Calculated properties

## AgHg₂GaS₄ in I-42m, no. 121
LDA results
elastic stiffness c33: 84.42 GPa
elastic stiffness c44: 22.32 GPa
VRH Poisson's ratio: 0.400
vL (polycrystal): 3.845 km s⁻¹
speed of sound (shear waves, polycrystal): 1.571 km s⁻¹
elastic Debye temperature θD: 187.0 K

## ScCrC2 in P4/nmm
PBEsol results
elastic stiffness c33: 490.6 GPa
elastic stiffness c44: 62.08 GPa
VRH Poisson's ratio: 0.328
vL (polycrystal): 8.021 km s⁻¹
speed of sound (shear waves, polycrystal): 4.058 km s⁻¹
elastic Debye temperature θD: 624.6 K

## GaBP₂ in R3m, no. 160, in the GaBAs₂ lattice
PBEsol results
elastic stiffness c33: 175.1 GPa
elastic stiffness c44: 59.73 GPa
VRH Poisson's ratio: 0.106
vL (polycrystal): 6.541 km s⁻¹
speed of sound (shear waves, polycrystal): 4.343 km s⁻¹
elastic Debye temperature θD: 540.0 K

## InTlBr₆ in R-3, no. 148
PBEsol results
elastic stiffness c33: 44.61 GPa
elastic stiffness c44: 15.15 GPa
VRH Poisson's ratio: 0.281
vL (polycrystal): 2.588 km s⁻¹
speed of sound (shear waves, polycrystal): 1.429 km s⁻¹
elastic Debye temperature θD: 152.9 K